* CaAl₂O₄ (monocalcium aluminate) [P2₁/m, #11], Hf_Al (site 2 of 2), 1 in every 8 substituted: HSE06 lattice constant a 5.657 Å, lattice constant b 3.823 Å, lattice constant c 7.248 Å, mean distance from the doped site to its 6 nearest neighbours 2.052 Å, change in volume per atom 6.511 %
* In₃Se₄ [C2/m, #12]: r²SCAN lattice constant a 14.61 Å, lattice constant b 3.994 Å, lattice constant c 6.878 Å, density 5.942 g/cm³, mean distance to the nearest neighbour 2.737 Å, β of the conventional cell 113.1 °
* Ag3In5Sn [Cm]: r²SCAN lattice constant a 16.41 Å, lattice constant b 3.200 Å, lattice constant c 9.352 Å
* Sc₆As₃Sb₂Bi [C2/m, #12]: r²SCAN lattice constant a 17.66 Å, lattice constant b 4.007 Å, lattice constant c 8.117 Å, density 5.650 g/cm³, mean distance to the nearest neighbour 2.799 Å, β of the conventional cell 104.4 °